trigonal Cd3S2Te (P3m1, no. 156), Vac_S[0] (site 1 of 2), cell size N_atoms = 24 by HSE06 → calculated widest band gap in the vicinity of the Fermi level 0.919 eV, calculated HOMO-LUMO gap 0.919 eV
monoclinic MgBaSiS4 (P21/m, no. 11), Vac_Mg[0], cell size N_atoms = 28 by GAM → calculated widest band gap in the vicinity of the Fermi level 2.600 eV, calculated HOMO-LUMO gap 2.600 eV
CoPO4 (Pnma) by r2SCAN (remark: not the ground state) → calculated widest band gap in the vicinity of the Fermi level 0.816 eV, calculated HOMO-LUMO gap 0.816 eV
monoclinic ordered AgAlS0.5Te1.5 (C2, no. 5), O_S, on 1 of 4 sublattice sites by MS0 → calculated widest band gap in the vicinity of the Fermi level 1.725 eV, calculated HOMO-LUMO gap 1.725 eV
ScAsO3 (R3m), Sn substituting for As, 1 in 7 by DSH → calculated widest band gap in the vicinity of the Fermi level 3.144 eV, calculated HOMO-LUMO gap 2.909 eV, net spin magnetisation per cell 1 Bohr magnetons, maximum site-projected spin moment 0.444 Bohr magnetons
stannite-type CCdTS, Ge_Cd, on 1 of 4 sublattice sites by HSE06 → calculated widest band gap in the vicinity of the Fermi level 0.793 eV, calculated HOMO-LUMO gap 0.793 eV [expt.: undoped Cu2CdSnS4 (tetragonal, I-42m): band gap 1.38 eV]
double perovskite strontium aluminum tantalate by N12-SX → calculated widest band gap in the vicinity of the Fermi level 5.366 eV, calculated HOMO-LUMO gap 5.366 eV
RbGaPH (P3m1) by HSE06 → calculated widest band gap in the vicinity of the Fermi level 2.554 eV, calculated HOMO-LUMO gap 2.554 eV